Calculated properties

We ran RPBE on an isolated W adatom on Ta(110) whose top layer contains Ge at a fraction of 1/4 (remark: not checked against measurements; a lower route may have been missed; a lower site may have been missed; the adatom is metastable, as it's lower once it enters or rearranges the surface; it may sink or react before it hops; the clean slab's structure differs between functionals; the added element's arrangement is assumed) and found that its exchange diffusion barrier with a surface atom is 0.409 eV.
We ran r2SCAN+rVV10 on an isolated Co adatom on Cu(111) whose top layer contains Mg at a fraction of 1/4 (remark: not checked against measurements; a lower route may have been missed; the added element's arrangement is assumed) and found that its exchange diffusion barrier with a surface atom is 0.943 eV.